At the vdW-DF3-opt1 level, Sb_{Te} (next to 3 Cd and 1 Zn) in Cd5ZnTe6 (space group I222, No. 23) (1 of 12 replaced) (remark: doubtful: it includes the strain energy of another functional's geometry) shows an energy of substitution of 1.21 eV.
According to r2SCAN meta-GGA, Si_{Ga} in LaAuGa2 (space group R-3m, No. 166) (1 of 16 replaced) has a lattice parameter along the a axis of 4.342 Å, a c of 16.26 Å, an average distance from the impurity site to the 10 nearest atoms of 2.945 Å and a change in average atomic volume of -0.382 %.
At the DFT-LDA level, the (010) facet of AgInTe2 (space group Pna2_1, No. 33) (4.5 Å thick layer) (remark: doubtful: it includes the strain energy of another functional's geometry) shows a surface energy per unit area of 0.38 J m-2.
At the MACE-MPA-0 (machine-learned potential) level, Ca_{Mg} in K2Mg2AsBi (space group P4mm, No. 99) (1 of 8 replaced) shows an energy of substitution of -0.58 eV.
At the DFT (PBEsol) level, TiNi2Si3 (space group I4/mmm, No. 139) (remark: doubtful: it relaxed to a cell whose proportions differ from the given one's by over 8%) shows a D(E) averaged from about 0.4 eV below to about 0.4 eV above E_F of 0.451 states/eV per atom.
At the r2SCAN meta-GGA level, ordered CdS0.125Se0.375Te0.5 (space group P3m1, No. 156) shows a lattice parameter along the a axis of 4.464 Å and a c of 29.22 Å.
According to MS0, the (0001) facet of ZrCu3 (space group P6_3/mmc, No. 194) (10.4 Å thick layer) (remark: doubtful: it includes the strain energy of another functional's geometry) has a surface energy per unit area of 1.82 J m-2.
According to HSE06 hybrid DFT, K2CdAsH (space group P2_1/m, No. 11) has a calculated maximum gap around the Fermi energy of 1.774 eV and a calculated highest occupied to lowest unoccupied eigenvalue gap of 1.774 eV.
According to HSE06 hybrid DFT, TiMo7N8 (space group P-6m2) has a D(E) averaged from about 0.4 eV below to about 0.4 eV above E_F of 0.307 states/eV per atom.
At the r2SCAN meta-GGA level, the (010) facet of Y6P5As (space group C2/m, No. 12) (6.0 Å thick layer) shows a D(E) averaged from about 0.2 eV below to about 0.2 eV above E_F of 0.338 states/eV per atom.
According to r2SCAN+D3(BJ), a neutral Sn-on-Hf antisite (next to 3 S and 3 Se) in Hf2SnS4Se2 (space group P3m1) (36-atom cell) has an average outward movement of the atoms coordinating the defect site of 0.030 Å and a largest atomic shift in the host crystal of 0.109 Å.
At the DFT (PBEsol) level, neutral Fe_{Ta} in Ba2FeTaO6 (space group Fm-3m, No. 225) (40-atom host supercell) (remark: not the ground state; doubtful: the moment doesn't fit the electron count, so bands are partly filled on this k-mesh) shows a calculated highest occupied to lowest unoccupied eigenvalue gap of 0.000 eV.
At the r2SCAN meta-GGA level, P_{S} (next to 3 In and 1 Mg) in MgMnIn4S8 (space group R3m, No. 160) (1 of 16 replaced) (remark: not the ground state) shows a lattice parameter along the a axis of 7.638 Å, a c of 18.59 Å, an average distance from the impurity site to the 4 nearest atoms of 2.519 Å and a change in average atomic volume of -0.034 %.
At the r2SCAN meta-GGA level, Sc3Zn9Al2 (space group C2/m) shows a D(E) averaged from about 0.4 eV below to about 0.4 eV above E_F of 0.411 states/eV per atom.
According to DFT-LDA, Ag4Cu (space group P4/mmm, No. 123) has a D(E) averaged from about 0.2 eV below to about 0.2 eV above E_F of 0.281 states/eV per atom.
At the HSE06 hybrid DFT level, ScAgTe2 (space group R3m, No. 160) shows a calculated maximum gap around the Fermi energy of 1.008 eV and a calculated highest occupied to lowest unoccupied eigenvalue gap of 1.008 eV.